Calculated properties

With rVV10, we obtain for Mo3 Nb1 S7 Se1 (space group Cm) a computed E$_{gap}$ of 0.00 eV.
Calculations on Co9 Cr2 Fe1 N3 (space group P-3m1) with PBEsol+SOC yield a density of states N(E) averaged over approximately E$_F$ ± 0.4 eV of 1.006 states/eV per atom, a maximum local spin moment of 3.102 Bohr magnetons and a maximum absolute site-resolved orbital moment m$_{orb}$ of 0.066 Bohr magnetons.
Calculations on Mg2Ag3PdAl4 (space group P1) (+2.4% uniaxial strain along [100]) with r2SCAN yield a unit-cell edge length a of 5.417 Å, a lattice parameter b of 5.271 Å, a c lattice constant of 6.951 Å, a density ρ of 5.680 g/cm^3, a mean nearest-neighbour distance of 2.662 Å and a minimum first-shell distance around Pd of 2.522 Å.
With DD-PBE0, we obtain for B1 Mg2 N3 Zn1 (space group P6$_3$/mmc) (ε$_{biax}$ = -1.5% in the (0001) plane) a computed E$_{gap}$ of 2.49 eV.
With Hartree-Fock+SOC, we obtain for P1 Ta1 (space group I4$_1$md) (under uniaxial strain of +2% in the [001] direction) an elastic strain energy of 7.640 meV atom⁻¹ and a longitudinal stress in uniaxial tension (+) or compression (−) of 8.320 GPa.
Calculations on Ba5 Ga5 Si1 (space group P-6m2) with PET-OMAD-S (machine-learned potential) yield a lowest optical-branch frequency at the BZ center (negative for an imaginary mode) of 45.32 cm-1.
Calculations on Al3 As2 B3 Sb4 (space group P3m1) with AM05+SOC yield a density of states N(E) averaged over approximately E$_F$ ± 0.4 eV of 0.112 states/eV per atom.
With BEEF-vdW, we obtain for Cu2 Fe3 Ho1 (space group P6/mmm) a formation energy of 0.05 eV atom⁻¹.
With PET-OMat-S (machine-learned potential), we obtain for Al2 Co1 Ni1 (space group Pmma) (ε$_{biax}$ = +2% in the (010) plane) an elastic strain energy of 6.277 meV atom⁻¹ and a mean in-plane normal stress in the tension-positive convention of 4.340 GPa.
Experimentally, unstrained CdSe (P63mc) has an electron mass of 0.13 m_e (mean value). With LAK, we obtain for wurtzite CdSe (space group P63mc) (+2.25% shear strain between [0001] and [11-20]) an effective mass of electrons of 0.11 m0.
With r2SCAN, we obtain for Br4 Pb1 Tl2 (space group C2/m) a formation energy of -1.12 eV atom⁻¹.
With PET-OMat-S (machine-learned potential), we obtain for Ag1 Au7 Pd1 Sn3 (space group Imm2) an average volume per atom of 19.2 Å3/atom.
Calculations on F6 Sr1 W1 (space group Fm-3m) with WC yield a density of states N(E) averaged over approximately E$_F$ ± 0.2 eV of 1.952 states/eV per atom, a VRH shear modulus G of 17.97 GPa, a VRH Young's modulus of 48.71 GPa, a stiffness matrix element C11 of 149.7 GPa, a stiffness matrix element C12 of 9.28 GPa and a stiffness matrix element C44 of 3.56 GPa.
Calculations on Tl6WO12 (space group R-3) (+4.5% shear strain between [11-20] and [0001]) with r2SCAN yield a photon energy at which the absorption coefficient reaches 10 μm⁻¹ of 2.372 eV, a reflectance at 589 nm of 24.09 %, an index of refraction n for 589 nm light of 2.888, an optical extinction coefficient at a wavelength of 589 nm of 0.320, an index of refraction n for 193 nm light of 1.546 and an optical extinction coefficient at a wavelength of 193 nm of 0.932.
Experimentally, HfSi (Pnma) has a formation enthalpy of -34 kcal/mol (298 K, listed as formation energy). With RPA@r2SCAN, we obtain for HfSi (space group F-43m) a formation energy of 0.59 eV atom⁻¹.
With optPBE-vdW, we obtain for C$_{18}$H$_{19}$Br$_2$FeN$_6$O$_3$S$_2$ (space group Cc) a total magnetic moment per atom of 0.02 μB per atom.
Calculations on Ir8Cu (space group I4/mmm) with PET-OMat-S (machine-learned potential) (remark: without LO-TO splitting) yield a highest optical phonon frequency at Γ of 191 cm-1.
With PBEsol, we obtain for Mg3 Se2 Sn1 Te2 (space group R3m) an average volume per atom of 24.5 Å3/atom.
Calculations on Au1 Ni3 Zn1 (space group C2/c) with PBEsol yield a density of states N(E) averaged over approximately E$_F$ ± 0.2 eV of 1.225 states/eV per atom.
Calculations on Cd4 Sb2 Te1 (space group I4/mmm) with r2SCAN yield a density ρ of 5.941 g/cm^3, a mean nearest-neighbour distance of 2.762 Å, a unit-cell edge length a of 5.653 Å, a c lattice constant of 14.36 Å and an average nearest-neighbor distance at the 6-coordinate Te site of 2.832 Å.
Calculations on Cu1 F6 Pt1 (space group P-31c) with SevenNet-0 (machine-learned potential) yield a VRH shear modulus G of 11.88 GPa, a VRH Young's modulus of 32.15 GPa, a stiffness matrix element C11 of 47.91 GPa, a stiffness matrix element C12 of 23.99 GPa, a stiffness matrix element C13 of 30.86 GPa and a stiffness matrix element C33 of 70.72 GPa.
Calculations on Al1 Hf1 Pd6 (space group P4/mmm) with PET-OMat-S (machine-learned potential) yield a formation energy of -0.77 eV atom⁻¹.
Calculations on In2 O4 Pb1 (space group Fd-3m) with MACE-MPA-0 (machine-learned potential) yield an average volume per atom of 16.0 Å3/atom.
With optB88-vdW, we obtain for Al1 Co1 F6 (space group R-3) an average volume per atom of 11.0 Å3/atom.